Cs2NaCdF6 (space group #225) by N12 => volume per atom 18 A^3/atom
CaZnAsCl (space group #166) by rVV10 (remark: without LO-TO splitting) => highest-frequency Γ mode without LO–TO splitting 260 cm-1
Na2BaSiSe4 (space group #121) by PET-OMAD-S+D3(BJ) (machine-learned potential) => lowest Γ-point phonon frequency excluding acoustic modes (imaginary reported as negative) 46.38 cm-1
VSb2 (space group #140), (110) in-plane biaxial strain of -1% by r2SCAN+D3(BJ) => calculated band gap 0.0 eV